Calculated properties

Compound & Symmetry & System & Functional & Remark & Result \\
\hline
gaseous Bi(NMe2)2 & - & name: bis(dimethylamido)bismuth & G0W0@ωB97X-D3(BJ)//ωB97X-D3(BJ) & not checked against measurements & binding energy of occupied level 13 counted down from the HOMO, degenerate levels counted once 14.9 eV; binding energy of occupied level 14 counted down from the HOMO, degenerate levels counted once 15.2 eV; binding energy of occupied level 15 counted down from the HOMO, degenerate levels counted once 15.5 eV; binding energy of occupied level 16 counted down from the HOMO, degenerate levels counted once 17.6 eV; binding energy of occupied level 17 counted down from the HOMO, degenerate levels counted once 18.0 eV; binding energy of occupied level 18 counted down from the HOMO, degenerate levels counted once 19.6 eV \\
As vacancy near the pseudomorphic Al₀.₂₅Ga₀.₇₅As/GaAs(001) interface & - & 5.0 Å deep in Al₀.₂₅Ga₀.₇₅As from interface 1, site coordinated by 1 Al and 3 Ga & HISS & one site in one model; the same calculation in HSE06 missed its lab check & U_eff (q = +2) -0.26 eV \\
amorphous In-Zn oxide (In:Zn = 1:2) & - & Zn atom (with a share of the trapped electrons; neighbours O at 1.94, 1.98 and 2.02 Å; nearest metal Zn at 2.42 Å; 2.9 Å from the defect) at an O vacancy holding one H (charge -1; as H on metal; the missing O was bonded to 3 In and 2 Zn; nearest metals In at 1.8 Å, Zn at 2.1 Å, In at 2.3 Å, In at 2.8 Å and Zn at 2.9 Å) & HSE06 ΔSCF on r²SCAN geometries & not checked against measurements; a learned potential made the glass; it may ionize in a larger cell; metals trap two of the electrons, and in HSE06 such forms are almost never as stable as charge +1; without the cell's charged background, about 0.2 eV higher per unit of positive charge & Zn 2p BE shift vs. mean Zn BE of the defect-free film -0.16 eV \\
(Ca, Ti) co-doped layered hexagonal GaN with 16.7% Ca and 16.7% Ti on the cation sites, layers held flat & - & in-plane cell vectors of the wurtzite phase's (0001) plane scaled by +2% biaxial strain, one special quasi-random Ga₃₂Ca₈Ti₈N₄₈ cell & r²SCAN+rVV10 & - & ECN of N 3.3; mean bond length at N sites 1.945 Å \\
Br/Si(111), coverage 11.7 Br nm⁻², adsorbed on the clean 2×2 adatom/rest-atom reconstruction & - & reaction HBr(g) → Br(surface) + 1/2 H2(g), 1.53 nm^2 surface supercell & rev-vdW-DF2//r²SCAN+rVV10 & r2SCAN+rVV10 missed its lab check on metals; a rebuilt layer, which a real surface needn't reach; this coverage is unstable against its neighbours, or a lower structure was missed & mean reaction energy between zero coverage and this coverage -1.19 eV \\
zinc-blende SiGe & F-43m & Sn on Ge's site next to a vacancy of Si, an ordered alloy, charge 0, spin 1, about C3v symmetry, nucleus: Ge with 3 Si at 2.40 to 2.45 Å, with the most spin, mean of 3 alike & DFT-HSE06 & the ground state is unsure; probably depends on the cell's size & ∫(ρ↑ − ρ↓) dV over the atom's Voronoi cell 0.272 electrons; l = 0 projected spin population in the atom's PAW sphere 0.031 electrons; site-projected net spin of p character (PAW sphere) 0.129 electrons \\
cubic ordered Mg₀.₇₅Cd₀.₂₅Te & No. 215 & Ir replacing Mg (IrMg), alloy with an ordered atomic arrangement & DD-RSH-CAM & - & zero-phonon line for hole capture in charge state -1 2.35 eV; relaxation energy for hole capture in charge state -1 0.36 eV; mean phonon energy of the q → q + 1 hole-capture transition with q = -1 17 meV; lower bound on the HR factor for hole capture at charge -1 21.1; crossing-point barrier for nonradiative multiphonon hole capture by the center in charge state -1 2.81 eV; luminescence peak if a centre of charge -1 captures a hole radiatively 2.00 eV \\
HfO₂(1̄11) (monoclinic, fluorinated, F coverage 18.3 nm⁻²) & - & surface Hf atom (bonded to 4 F and 4 O; 2.2 Å below the adsorbate-free surface's top heavy atom) beside intact adsorbed dicobalt hexacarbonyl tert-butylacetylene, at a coverage of 0.76/nm² & r²SCAN ΔSCF on r²SCAN+rVV10 geometries & its lab check passed, but had no case like this; the surface is metastable, as it has a lower form; a bond of the surface opens; less sure, as electrons probably drifted into a level that the hole pulls down; less sure for a transition metal in a compound & binding energy offset of the hafnium 4f7/2 photoemission peak from the substrate's own peak 0.93 eV; relaxation contribution to the Hf 4f7/2 chemical shift with respect to the substrate peak 0.30 eV \\
h-BN & No. 194 & Be replacing B (BeB), at the measured lattice, charge 0, spin 1/2, about C2v symmetry, nucleus: N with 3 B at 1.44 to 1.47 Å, 4.45 Å from the atom with the most spin & r²SCAN on HSE06 geometries & in a test radical the isotropic part was over 25% off the all-electron value & a_iso(¹⁴N) 5.44 MHz; ¹⁴N anisotropic hyperfine constant b (A∥ = a + 2b) 4.63 MHz \\
initially bare Al(110), then modified (added O: 1.1 per nm²) & - & recoil ejection of Al from the surface, kick along the outward normal to the Al atom, which has 6 Al-Al and 1 Al-O bonds to the surface and lies 0.43 Å below the highest atom, 0.90 nm² cell at 0 K & DFT-r2SCAN & this method missed its lab check on differences between elements' cohesive energies & neutral Al removal energy at frozen geometry 4.64 eV \\
ordered Hf₀.₅Zr₀.₅O₂ & No. 7 & C replacing O next to F replacing O (CO–FO), polar orthorhombic phase, Hf and Zr in alternate (001) planes, charge -2, spin 1/2, on the O site with 1 Hf and 2 Zr at a mean 2.11 Å and the O site with 2 Hf and 2 Zr at a mean 2.19 Å, about C1 symmetry, nucleus: O with 2 Zr at 2.01 to 2.20 Å and 1 Hf at 2.08 Å, 2.2 Å from the atom with the most spin & DFT-HSE06 & - & smallest-magnitude principal value of the ¹⁷O hyperfine tensor -1.58 MHz; principal component of A(¹⁷O) with the second-largest magnitude -1.99 MHz; largest-magnitude principal value of the ¹⁷O hyperfine tensor -13.6 MHz; core-polarization contribution to the ¹⁷O isotropic hyperfine coupling constant 2.31 MHz \\
non-crystalline In-Ga oxide of metal composition In:Ga = 1:5 & - & O atom (neighbours Ga at 1.80 Å (which has 6 O), Ga at 1.82 Å (4 O)), pristine, quenched model 5, 1 eV broadening, energies calibrated against the measured ZnO peak & r²SCAN with a full core hole & not checked against measurements; a learned potential made the glass & maximum cross-section σ_max of the 1st of 3 O K-edge absorption peaks 0.97 Mb; X-ray absorption cross-section σ at the 2nd of 3 O K-edge peaks 0.94 Mb; O K-edge absorption cross section at the 3rd of 3 peaks 0.46 Mb \\
Al(acac)(CH₃)₂ adsorbed on Al-terminated Ni₂Al₃(101̄1) & - & acac: acetylacetonate & rev-vdW-DF2 & - & ΔZPE of adsorption -0.01 eV; Bader charge on the adsorbate (net) -1.79 e; work function shift on adsorption at 1 adsorbate per 1.93 nm² -0.15 eV; highest unscaled harmonic adsorbate frequency ω_max 3062 cm⁻¹ \\
monoclinic ZrO₂ & No. 14 & Ta replacing Zr next to Y replacing Zr (TaZr–YZr), charge -1, spin 1/2, about C1 symmetry, nucleus: O with 3 Zr at 2.12 to 2.30 Å and 1 Ta at 2.19 Å, 2.19 Å from the atom with the most spin & DD-PBE0 on HSE06 geometries & - & ¹⁷O Fermi contact term 0.48 MHz; axial component of the ¹⁷O hyperfine tensor, (A∥ − A_iso)/2 -3.64 MHz; quadrupolar coupling constant χ of oxygen-17 -1.16 MHz; ∫(ρ↑ − ρ↓) dV over the atom's Voronoi cell 0.038 electrons \\
Mg_Ti substitutional defect at the (113) twin boundary in C54-type TiSi₂ & - & substituted atom: Ti, distance to boundary plane: 3.5 Å, area per solute: 0.72 nm², axis convention: a < b < c & DFT-r2SCAN & not checked against measurements & E_seg vs. substitutional solute in bulk TiSi₂ (E_seg < 0: segregation favored) -0.24 eV \\
4H-SiC & No. 186 & Sc replacing Si next to vanadium replacing Si, 4H polytype, charge -1, spin 1/2, on the quasi-cubic site of Si and the quasi-cubic site of Si, about C1 symmetry, nucleus: C with 2 Si at 1.82 to 1.83 Å, 1 V at 1.88 Å and 1 Sc at 2.12 Å, 1.88 Å from the atom with the most spin & DFT-HSE06 & - & A(¹³C) principal value (smallest in magnitude) -20.9 MHz; middle principal component of the carbon-13 HFC tensor (ordered by magnitude) -21.8 MHz; principal ¹³C hyperfine coupling constant of largest magnitude -33.7 MHz; core contribution to A_iso(¹³C) 6.01 MHz \\